Simulation summary

We ran DD-RSH-CAM on interstitial N in anatase TiO2 (I41/amd) (remark: this charge state isn't settled) and found that its shortest N–O bond length, q = +5 is 1.21 Å, its shortest N–O bond length, q = +3 is 1.23 Å, its shortest N–O bond length, q = +2 is 1.36 Å and its shortest N–O bond length, q = -1 is 1.43 Å.

We ran ωB97M-V//ωB97X-D3(BJ) on gaseous MoO2(NEt2)⁻ (singlet, anion of: (diethylamido)dioxomolybdenum) and found that its E_el(S = 1) − E_el(S = 0) is 0.33 eV.